Crystal; Space group; System; Method; Remark; Result
K2NiF4-type Ca2SiO4; -; at 4 GPa; DFT-LDA; -; directional harmonic mean hole mass ⟨1/m_h*⟩⁻¹ 1.056 m_e
Al3Ga5TeSe7; P3m1, trigonal; -2.25% biaxial strain in the (0001) plane, other dimensions held; r2SCAN+D3(BJ); -; computed E_g (direct) 1.059 eV
Sr3SnS; Pm-3m; -; HSE06 hybrid DFT; -; computed band gap E_g 0.40 eV
La2Zr2O7; Fd-3m; -; HISS; -; computed E_g (direct) 6.484 eV
Co2Ta; Fd-3m, cubic; at 12 GPa; HSE06 hybrid DFT; -; "density of electronic states g(E) within roughly 0.2 eV on either side of the Fermi level 0.775 states/eV per atom; DOS spin polarization near E_F 17.97 %; maximum site-projected spin moment 1.413 μ_B"
AlPt2; P6_3/mmc, hexagonal; -; r2SCAN meta-GGA; -; "unit-cell parameter a 4.294 Å; unit cell dimension c 5.538 Å; mass density 15.66 g cm⁻³; ⟨d_NN⟩ 2.576 Å"
Sc2AgCu2; I4/mmm; -; PET-MAD-S 1.6 (machine-learned potential); -; "Hill shear modulus 34.71 GPa; VRH Young's modulus 92.03 GPa; elastic stiffness coefficient c11 113.1 GPa; elastic stiffness coefficient c12 76.17 GPa; elastic stiffness coefficient c13 75.90 GPa; elastic stiffness coefficient c33 109.3 GPa"
Y2TiCoSi2; P-4m2; -; PET-OMat-S (machine-learned potential); -; "Hill shear modulus 43.30 GPa; VRH Young's modulus 113.2 GPa; elastic stiffness coefficient c11 141.9 GPa; elastic stiffness coefficient c12 78.82 GPa; elastic stiffness coefficient c13 73.89 GPa; elastic stiffness coefficient c33 144.6 GPa"
BaCuNiF6; C2; -; sX-LDA; -; computed band gap E_g 7.31 eV
CuFeNi4; Pmmm; -; r2SCAN meta-GGA; -; "density of electronic states g(E) within roughly 0.2 eV on either side of the Fermi level 1.076 states/eV per atom; DOS spin polarization near E_F -72.21 %; maximum site-projected spin moment 2.978 μ_B"
Ni4Pt3PdMn6; P1, triclinic; -; PET-OMat-S (machine-learned potential); not the ground state; formation energy per atom -0.13 eV/atom
TeSe3O; P1, triclinic; -; DFT (PBEsol); -; maximum distance from Se to its first-shell neighbors 2.776 Å